| crystal | symmetry | theory | remark | net magnetic moment [μB per atom] |
|---|---|---|---|---|
| IrSnSe | P21/c, #14 | r2SCAN meta-GGA | - | 0.00 |
| TmSeO3Cl | Pnma, #62 | r2SCAN+rVV10 | 4f moments left out | 0.00 |
| SnCdCu2Te2S2 | Fmm2, #42 | HSE06 hybrid DFT | - | 0.00 |
| MgAl10GeN12 | P-42m | HSE06 hybrid DFT | - | 0.00 |
| Cu2SiS3 | P21/c, #14 | r2SCAN meta-GGA | - | 0.00 |
| CoSrGe3 | I4mm, #107 | r2SCAN meta-GGA | - | 0.00 |
| Cu4ZrSe4 | I-42m | HSE06 hybrid DFT | - | 0.00 |
| Mg(OH)F | Pnma | r2SCAN meta-GGA | - | 0.00 |